Within optB88-vdW, MoPt5 in P-62m is found to have a calculated band gap of 0.0 eV.
Within PBEsol, AuCuPdSn in Ama2 is found to have a calculated band gap of 0.0 eV.